First-principles data

r2SCAN, for the best-conducting or the mean polarisation predicts that Ca3Pd2PtP3 in P-62m has an energy of the lowest plasmon for the best-conducting or the mean polarisation of 3.69 eV.